Crystal & System & Functional & Remark & Minimum Hf–O bond length [Å] & Largest bond length d(Hf–O) [Å] & Hf–F bond length to the adsorbate [Å] \\
\hline
clean m-HfO₂(001) & surface Hf atom (bonded to 6 O, and to F of the adsorbate; 1.2 Å below the adsorbate-free surface's top heavy atom) beside intact adsorbed hexafluorobutadiene, θ = 0.95 nm⁻² & r²SCAN+rVV10 & the surface is metastable, as it has a lower form; at best metastable, as a reacted form is lower; a bond of the surface opens & 1.99 & 2.28 & 2.35 \\